We ran RPBE//rev-vdW-DF2 on the SiH2I–I bond-breaking step SiH2I2* → SiH2I* + I* on Si-terminated Mo3Si(110) with 3.0 CO nm⁻² preadsorbed (1.35 nm² surface supercell) (remark: it may split as it lands) and found that its transition-state energy relative to the adsorbed reactant is 0.20 eV.
We ran optB88-vdW//rev-vdW-DF2 on the reaction ZrI* + H* → Zr* + HI* on Si-terminated ZrSi2(021) (axes c < a < b) (remark: the same calculation in rev-vdW-DF2 missed its lab check; the path's real top is probably higher; probably too high; only an estimate, as no saddle converged) and found that its E_act vs. separately adsorbed reactants is 2.62 eV.
We ran r2SCAN ΔSCF on r2SCAN+rVV10 geometries on a C atom (in a molecule with no bond to the surface; bonded to H, 2 C and Hf; one of 10 alike) of intact adsorbed HfCp2Me2 on a-Al2O3 (7.2 OH/nm²) (0.90 nm⁻² coverage) (remark: its lab check passed, but had no case like this; one small patch, and a learned potential made the glass; the surface is metastable, as it has a lower form) and found that its EB(C 1s) (adsorbate-free surface E_vac = 0, calibrated to one experimental line) is 289.29 eV.
We ran rev-vdW-DF2 on CH3F on (131)-oriented C54 TiSi2 with a mixed Si/Ti terminating layer (crystal axes chosen so that a < b < c) and found that its minimum adsorbate–surface F–Ti distance is 2.15 Å, its longest C–H bond in the adsorbed species is 1.10 Å and its C–F bond distance in the adsorbate is 1.45 Å.
We ran RPBE on rescaled r2SCAN geometries on a freestanding 1.12-nm-thick (110)-oriented thin film of tungsten (W) (Im-3m) (5 layers of atoms, upper face decorated with ordered fluorine adatoms (7 nm⁻²), J ∥ [001], T = 300 K) (remark: not checked against measurements) and found that its ballistic conductance per width G/W at -0.2 eV relative to the Fermi level is 13.4 G₀/nm, its ballistic conductance per width G/W at -0.1 eV relative to the Fermi level is 13.4 G₀/nm, its ballistic conductance per width G/W at +0.1 eV relative to the Fermi level is 14.8 G₀/nm and its ballistic conductance per width G/W at +0.2 eV relative to the Fermi level is 15.9 G₀/nm.
We ran rev-vdW-DF2 on surface Ir(CH2CHCH2)(CH2CHCH) splitting into Ir(CH2CHCH2) and CH2CHCH, all adsorbed, on Al/Ir-terminated IrAl(110) precovered with 5.9 AlCl per nm² (1.02 nm² surface supercell) (remark: this method puts whole depositions too far uphill; the layer rearranges into a higher form than its reference, and a lower one may exist; an adsorbed state may be short-lived) and found that its reaction energy at infinite separation of the adsorbed species is -2.16 eV.
We ran optB88-vdW//rev-vdW-DF2 on decomposition of adsorbed Ru(CO)2 to adsorbed Ru(CO) and adsorbed CO on Al/Ru-terminated RuAl(110) (remark: this method puts whole depositions too far uphill) and found that its reaction energy at infinite separation of the adsorbed species is 0.30 eV.
We ran DD-PBE0 on HSE06 geometries on F_O-Ti_Hf in hafnia (HfO2) (Pca2_1) (charge +2, spin 1/2, on the O site with 3 Hf at a mean 2.10 Å, about C1 symmetry, nucleus: Hf with 7 O at 2.11 to 2.22 Å, 2.16 Å from the atom with the most spin) (remark: hardly checked against measurements for such a metal; the electron may be partly the host's own; the isotropic part lacks core polarization) and found that its isotropic hyperfine coupling constant of ¹⁷⁷Hf is -14.7 MHz and its ¹⁷⁷Hf anisotropic hyperfine parameter b (A∥ = a + 2b) is -0.52 MHz.